formula; symmetry; theory; result
BaBeS2; Ama2, orthorhombic; r²SCAN shifted to the HSE06 gap; "RI (long-wavelength limit) 2.14; electronic contribution to the dielectric constant 4.59; refractive index at 589 nm 2.22; long-wavelength Δn 0.052; 589 nm birefringence 0.058; Abbe number 20"
CaAg2Ga2; P4/nmm; r²SCAN; "orbital-resolved DOS at E_F for Ca 3d (eV⁻¹ per Ca atom) 0.44; orbital-resolved DOS at E_F for Ag 4d (eV⁻¹ per Ag atom) 0.075; orbital-resolved DOS at E_F for Ga 4s (eV⁻¹ per Ga atom) 0.052; orbital-resolved DOS at E_F for Ga 4p (eV⁻¹ per Ga atom) 0.64"
ZnScGaO4; R3m, rhombohedral; r²SCAN; "Zn 3d orbital occupancy per atom 9.9; VBM-referenced center of mass of the occupied Zn 3d partial DOS -4.11 eV; Sc 3d orbital occupancy per atom 1.1; VBM-referenced center of mass of the occupied Sc 3d partial DOS -2.72 eV; Ga 4s orbital occupancy per atom 0.5; VBM-referenced center of mass of the occupied Ga 4s partial DOS -6.30 eV"
Ba2MgAs2; Ibam, orthorhombic; r²SCAN+rVV10; "stiffness matrix element C11 57.8 GPa; stiffness matrix element C12 35.6 GPa; stiffness matrix element C13 27.1 GPa; stiffness matrix element C22 78.4 GPa; stiffness matrix element C23 16.8 GPa; stiffness matrix element C33 78.7 GPa"